Computed values

| compound | system | theory | remark | result |
|---|---|---|---|---|
| amorphous Si<sub>3</sub>N<sub>4</sub> surface with 4.3 NH<sub>2</sub> nm⁻² and 4.3 NH nm⁻² | hexanethiol adsorbed, 1.16 nm² cell | transition-state theory on optB88-vdW//r2SCAN+rVV10 | not checked against measurements; one patch of a glass that a learned potential made; the slab has a lower form | Arrhenius activation energy of molecular desorption (250 °C) 0.93 eV; log10 of the rate constant of molecular desorption in s⁻¹ (150 °C) 6.8; log10 of the rate constant of molecular desorption in s⁻¹ (250 °C) 8.9; log10 of the rate constant of molecular desorption in s⁻¹ (350 °C) 10.3; log10 of the rate constant of molecular desorption in s⁻¹ (450 °C) 11.3 |
| TiO<sub>2</sub>(001) (anatase, hydroxylated, terminal OH at 4.7 nm⁻²) | N atom (in C4H12N2Ti; bonded to 2 C and Ti, and to Ti of the surface) of the adsorbed product of the step O-H* + O-Ti(NMe2)3* → (O)2Ti(NMe2)2* + HNMe2 (earlier: Ti(NMe2)4 binds at O-H and loses NMe2 as HNMe2), coverage 0.78 per nm² | r2SCAN ΔSCF on r2SCAN+rVV10 geometries | not checked against measurements; the real surface's full reconstruction is left out; the product may have lower forms | core-level N 1s binding-energy shift (relative to N bonded to 2 C and Ti in gaseous Ti(NMe2)4) 0.82 eV; initial-state part of the N 1s shift (relative to N bonded to 2 C and Ti in gaseous Ti(NMe2)4) 2.09 eV; final-state (screening) part of the N 1s shift (relative to N bonded to 2 C and Ti in gaseous Ti(NMe2)4) -1.27 eV |
| SiO<sub>2</sub>(101) (α-cristobalite, 4.9 single silanols/nm²) | band of the Si-O stretch of OH bonded to Si (mixed with the motion of the slab's own bonds; bend of OH bonded to Si; 3 modes per cell) at the reacting site after the step Hf-O-H* + HfCl4 → Hf-O-HfCl3* + HCl (earlier: HfCl4 binds at O-H and loses Cl as HCl, then H2O replaces the grafted group's Cl with OH, releasing HCl (three times)), 1.6 nm² cell | r2SCAN+rVV10 | not checked against measurements; the product may have lower forms | infrared intensity (per cell, field normal to the surface) 56 km/mol |
| thermal ALD cycle ScCl<sub>3</sub> → purge → Al(CH<sub>3</sub>)<sub>3</sub> → purge → H<sub>2</sub> → purge for Al<sub>3</sub>Sc on the Al/Sc-terminated (111) surface of Al<sub>3</sub>Sc | doses: 10 Pa for 2 s then 100 Pa for 10 s then 100 Pa for 10 s, with 5 s purges | a mean-field microkinetic model on r2SCAN+rVV10//rev-vdW-DF2 (worse than guessing on published processes) | this model missed its lab check; saturation is unsure, as dense layers rebuild the surface; no growth of Al3Sc, with solid C favoured; that may be false, as this functional puts deposition too far uphill; the co-reactant alone keeps depositing its own metal; not yet steady | net Al growth per cycle (300 °C) 0.61 atoms/nm²; net Sc growth per cycle (300 °C) 0.00 atoms/nm² |